At the r2SCAN ΔSCF on r2SCAN+rVV10 geometries level, a C atom (bonded to 3 H and Al) of intact adsorbed AlMe3 on Ru(0001)-(2×2) with 0.25 ML of O in hcp sites (adsorbed at an areal density of 0.99/nm²) (remark: its lab check passed, but had no case like this; partly dissociated, with a bond stretched by over 18%; at best metastable, as a reacted form is lower) shows a binding energy of the C 1s photoemission line (zero at the Fermi level, calibrated using one measured line) of 283.33 eV. According to PBEsol ΔSCF on r2SCAN+rVV10 geometries, a C atom (in a molecule with no bond to the surface; bonded to H, 2 C and Zr; one of 5 alike) of intact adsorbed ZrCp(NMe2)3 on amorphous SiO2 with 4.1 OH per nm² (coverage 0.69 per nm²) (remark: its lab check passed, but had no case like this; one small patch, and a learned potential made the glass; the surface is metastable, as it has a lower form; at best metastable, as a reacted form is lower) has a C 1s core ionization energy (relative to the vacuum level of the surface with no adsorbate, calibrated using one experimental peak) of 290.53 eV. According to r2SCAN ΔSCF on r2SCAN+rVV10 geometries, a C atom (in C10H10Ru; bonded to 2 C and Ru, and to Si of the surface) of reacted RuCp2 (rearranged) on bare, unpassivated NiSi(010) (space group No. 62, Pnma setting, b shortest) (adsorbed at an areal density of 0.89/nm²) (remark: its lab check passed, but had no case like this; the thin slab distorts; the surface is metastable, as it has a lower form; other products may be lower) has a binding energy of the C 1s photoemission line (zero at the Fermi level, calibrated using one measured line) of 284.52 eV. At the RPBE ΔSCF on r2SCAN+rVV10 geometries level, a C atom (in CCl2; bonded to 2 Cl) of reacted CCl4 (split into CCl2 (on Cu) and 2 × Cl (on Cu)) on bare Cu(111) (coverage 1.14 per nm²) (remark: its lab check passed, but had no case like this; other products may be lower) shows a binding energy of the C 1s photoemission line (zero at the Fermi level, calibrated using one measured line) of 284.12 eV. At the r2SCAN ΔSCF on r2SCAN+rVV10 geometries level, a C atom (in C2H6Si; bonded to 3 H and Si; one of 2 alike) of the adsorbed product of the step SiMe3* → SiMe2* + Me* (earlier: SiMe3(NMe2) dissociates at its bond to NMe2) on clean (0001) surface of cobalt (adsorbed at an areal density of 1.19/nm²) (remark: its lab check passed, but had no case like this; the product may have lower forms) shows a binding energy of the C 1s photoemission line (zero at the Fermi level, calibrated using one measured line) of 283.82 eV. At the RPBE ΔSCF on r2SCAN+rVV10 geometries level, a C atom (in CH3; bonded to 3 H, and to 2 Ir of the surface) of reacted BMe3 (split into C2H6B (on Ir) and CH3 (on Ir)) on clean (111) surface of iridium (adsorbed at an areal density of 0.98/nm²) (remark: its lab check passed, but had no case like this; other products may be lower) shows a binding energy of the C 1s photoemission line (zero at the Fermi level, calibrated using one measured line) of 284.05 eV. According to r2SCAN ΔSCF on r2SCAN+rVV10 geometries, a C atom (bonded to 2 H, C and Al; C-C 1.53 Å, C-Al 2.03 Å) of intact adsorbed AlEt3 on Mo(110), with half a layer of O in threefold hollows (2×1) (coverage 0.89 per nm²) (remark: its lab check passed, but had no case like this; at best metastable, as a reacted form is lower) has a binding energy of the C 1s photoemission line (zero at the Fermi level, calibrated using one measured line) of 283.00 eV. According to PBEsol ΔSCF on r2SCAN+rVV10 geometries, a C atom (bonded to H and 2 C; one of 2 alike) of intact adsorbed pyrrole on hydroxyl-covered monoclinic HfO2(-111) with OH densities of 2.3 nm⁻² (terminal) and 2.3 nm⁻² (bridging) (adsorbed at an areal density of 0.76/nm²) (remark: its lab check passed, but had no case like this) has a C 1s core ionization energy (relative to the vacuum level of the surface with no adsorbate, calibrated using one experimental peak) of 289.40 eV. At the HSE06 ΔSCF on r2SCAN+rVV10 geometries level, a C atom (bonded to 3 H and N; C-N 1.46 Å) of intact adsorbed ZrCp(NMe2)3 on amorphous InGaZnO4 with 6.9 OH per nm² (coverage 0.86 per nm²) (remark: its lab check passed, but had no case like this; one small patch, and a learned potential made the glass; the surface is metastable, as it has a lower form; at best metastable, as a reacted form is lower) shows a C 1s core ionization energy (relative to the vacuum level of the surface with no adsorbate, calibrated using one experimental peak) of 289.61 eV. According to PBEsol ΔSCF on r2SCAN+rVV10 geometries, a C atom (in C4HF5, which has no bond to the surface; bonded to 2 C and F) of reacted hexafluorobutadiene (split into C4HF5 (with H from the slab, with no bond to the surface) and HF (with H from the slab, with no bond to the surface)) on TiN(111) slab capped by a complete O plane in place of the next N plane, with one O–H bond per three capping O atoms (adsorbed at an areal density of 1.08/nm²) (remark: its lab check passed, but had no case like this; an idealized termination; other products may be lower; a charge-transfer final state, so the main line may lie higher) has a binding energy of the C 1s photoemission line (zero at the Fermi level, calibrated using one measured line) of 287.23 eV. According to r2SCAN ΔSCF on r2SCAN+rVV10 geometries, a C atom (bonded to 3 H and C) of intact adsorbed acetic acid on bare InP(110) (coverage 0.68 per nm²) (remark: its lab check passed, but had no case like this) has a C 1s core ionization energy (relative to the vacuum level of the surface with no adsorbate, calibrated using one experimental peak) of 290.79 eV. At the PBEsol ΔSCF on r2SCAN+rVV10 geometries level, a C atom (in C3H9Si; bonded to 3 H and Si; one of 3 alike) of the adsorbed product of the step SiMe3(NMe2) → SiMe3* + NMe2* on pristine (0001) facet of α-phase Al2O3 (adsorbed at an areal density of 0.73/nm²) (remark: its lab check passed, but had no case like this; the product may have lower forms) shows a C 1s core ionization energy (relative to the vacuum level of the surface with no adsorbate, calibrated using one experimental peak) of 288.24 eV. At the RPBE ΔSCF on r2SCAN+rVV10 geometries level, a C atom (in CHO2; bonded to 2 O, and to Rh of the surface) of reacted HCOOH (split into CHO2 (on Rh) and H (on Rh)) on clean (111) surface of rhodium (adsorbed at an areal density of 1.01/nm²) (remark: other products may be lower) shows a binding energy of the C 1s photoemission line (zero at the Fermi level, calibrated using one measured line) of 286.72 eV. At the HSE06 ΔSCF on r2SCAN+rVV10 geometries level, a C atom (in C3H9AlNO; bonded to 3 H and C; one of 2 alike) of the adsorbed product of the step N-AlMe(OiPr)* + NH3 → N-Al(NH2)(OiPr)* + CH4 (earlier: AlMe2(OiPr) monomer binds at N-H and loses Me as CH4) on β-Si3N4(0001) slab terminated by 6.0 NH2 and 6.0 NH per square nanometer of surface (adsorbed at an areal density of 0.67/nm²) (remark: its lab check passed, but had no case like this; the product may have lower forms) shows a C 1s core ionization energy (relative to the vacuum level of the surface with no adsorbate, calibrated using one experimental peak) of 288.78 eV. According to RPBE ΔSCF on r2SCAN+rVV10 geometries, a C atom (bonded to H and 2 C, and to W of the surface; one of 2 alike) of intact adsorbed PhSH on clean (110) surface of tungsten (adsorbed at an areal density of 0.88/nm²) (remark: its lab check passed, but had no case like this; at best metastable, as a reacted form is lower) has a binding energy of the C 1s photoemission line (zero at the Fermi level, calibrated using one measured line) of 283.97 eV. At the PBEsol ΔSCF on r2SCAN+rVV10 geometries level, a C atom (in CH3; bonded to 3 H, and to Si of the surface) of reacted GaMe3 (split into C2H6Ga (on Si) and CH3 (on Si)) on H/Si(100)-(2×1) (1 ML, one H per dimer atom) (adsorbed at an areal density of 0.85/nm²) (remark: its lab check passed, but had no case like this; other products may be lower) shows a C 1s core ionization energy (relative to the vacuum level of the surface with no adsorbate, calibrated using one experimental peak) of 289.06 eV. At the RPBE ΔSCF on r2SCAN+rVV10 geometries level, the clean TaC(100) surface (remark: its lab check passed, but had no case like this) shows a bulk C 1s binding energy (interior line, referenced to the Fermi level, calibrated to one measured line) of 283.21 eV. According to r2SCAN ΔSCF on r2SCAN+rVV10 geometries, a C atom (in C5HF6O2, which has no bond to the surface; bonded to H and 2 C) of reacted hexafluoroacetylacetone (enol) (split into C5HF6O2 (with no bond to the surface) and H (on N)) on AlN(0001), with NH2 on three in four of the top Al atoms and NH3 on the rest (coverage 1.00 per nm²) (remark: its lab check passed, but had no case like this; the slab has an unscreened polarization field; the slab's own field lowers the top's lines by roughly 0.55 eV against the substrate's; other products may be lower) has a C 1s core ionization energy (relative to the vacuum level of the surface with no adsorbate, calibrated using one experimental peak) of 288.12 eV. At the HSE06 ΔSCF on r2SCAN+rVV10 geometries level, a C atom (in CH3; bonded to 3 H, and to Ga of the surface) of reacted InMe3 (split into C2H6In (on As) and CH3 (on Ga)) on clean GaAs(110) surface (adsorbed at an areal density of 0.74/nm²) (remark: its lab check passed, but had no case like this; other products may be lower) shows a C 1s core ionization energy (relative to the vacuum level of the surface with no adsorbate, calibrated using one experimental peak) of 288.00 eV. At the r2SCAN ΔSCF on r2SCAN+rVV10 geometries level, a C atom (bonded to 3 H and Al; one of 2 alike) of intact adsorbed AlMe2Cl on hydroxylated MgO(111), with 13.1 bridging OH per nm² (coverage 1.09 per nm²) (remark: its lab check passed, but had no case like this) shows a C 1s core ionization energy (relative to the vacuum level of the surface with no adsorbate, calibrated using one experimental peak) of 286.54 eV.